We ran B2GP-PLYP-D3(BJ)//ωB97X-D3(BJ) on gaseous ZrCp(NMe2)⁻ (quartet, anion of: (cyclopentadienyl)(dimethylamido)zirconium) (remark: a ground state's spin is unsure) and found that its electronic spin-state splitting E_doublet − E_quartet is 0.03 eV.

We ran PBE0-D3(BJ)//ωB97X-D3(BJ) on gaseous RhCl3⁺ (quartet, cation of: rhodium trichloride) (remark: a ground state's spin is unsure) and found that its electronic spin-state splitting E_doublet − E_quartet is 0.16 eV.

When gaseous Ir(O)H⁺ (quartet, cation of: hydridooxoiridium) is calculated with PBE0-D3(BJ)//ωB97X-D3(BJ) (remark: the doublet is spin-contaminated, so the true gap may differ much), the electronic spin-state splitting E_doublet − E_quartet is 0.37 eV.

When gaseous NI⁻ (quartet, in loosely held pieces, anion of: nitrogen monoiodide) is calculated with r²SCAN-D4//ωB97X-D3(BJ), the electronic spin-state splitting E_doublet − E_quartet is 0.35 eV.

When gaseous ReBr4 (name: rhenium tetrabromide) is calculated with r²SCAN-D4//ωB97X-D3(BJ), the electronic spin-state splitting E_doublet − E_quartet is 0.23 eV.

When gaseous ReOCl⁺ (quartet, cation of: chlorooxorhenium) is calculated with PBE0-D3(BJ)//ωB97X-D3(BJ) (remark: the doublet is spin-contaminated, so the true gap may differ much), the electronic spin-state splitting E_doublet − E_quartet is 0.44 eV.

We ran PBE0-D3(BJ)//ωB97X-D3(BJ) on gaseous RhFCl2⁺ (quartet, cation of: dichlorofluororhodium) (remark: a ground state's spin is unsure) and found that its electronic spin-state splitting E_doublet − E_quartet is 0.31 eV.

When gaseous WO(NH2) (name: amidooxotungsten) is calculated with ωB97M-V//ωB97X-D3(BJ) (remark: the doublet is spin-contaminated, so the true gap may differ much), the electronic spin-state splitting E_doublet − E_quartet is 0.26 eV.